Simulation summary

## F/α-cristobalite SiO2(101) at a coverage of 4.9 nm⁻², etch step (*O)2SiF2 + H2O(g) → (*O)SiF2(OH) + *OH (H2O breaking the Si-O back bond; once the site has reacted with 1 HF), cell area 1.63 nm²
HSE06-D3(BJ)//r²SCAN+rVV10 with a ωB97M-V cluster correction results
remark: not checked against measurements
adsorption energy of the pre-reaction complex (negative if exothermic): -0.23 eV
product energy relative to the separated reactants: 0.01 eV

## Si(100)-(2×1) surface with every surface dimer terminated by one F per atom, etch step F2(g) → F (on a further Si and a further Si) + F (on its neighbour Si), with the surface's Si-Si parted (the first reaction of F2 near the Si-Si dimer bond of (*Si)2(*SiF)SiF), 1.18 nm² supercell
r²SCAN+rVV10 results
remark: not checked against measurements
adsorption energy of the unreacted molecule (negative = exothermic): -0.19 eV
reaction energy relative to the separated reactants: -6.77 eV